| Compound | Space group | Case | Method | Remark | Result |
|---|---|---|---|---|---|
| ordered AlP0.4Sb0.6 | I-4m2, no. 119 | neutral Al-on-Sb antisite (site 2 of 2), 50-atom cell | hybrid DFT (HSE06) | - | computed largest gap near EF 0.646 eV; computed E_LUMO − E_HOMO 0.646 eV; net magnetic moment of the simulation cell (spin only) 2 μB; max. atomic spin moment ms 0.160 μB |
| VW | Cmmm, no. 65 | - | DFT (PBEsol) | - | density of electronic states g(E) within roughly 0.2 eV on either side of the Fermi level 0.894 states/eV per atom; Fermi-surface average of vF 5.034 10⁵ m/s |
| CrPd8 | I4/mmm, no. 139 | - | r2SCAN+rVV10 | not the ground state | net magnetic moment μ 0.3 μB/atom |
| Zr5Pb3O | P63/mcm | neutral Zr vacancy (17-fold site), 36-atom cell | hybrid DFT (HSE06) | - | density of electronic states g(E) within roughly 0.4 eV on either side of the Fermi level 0.409 states/eV per atom |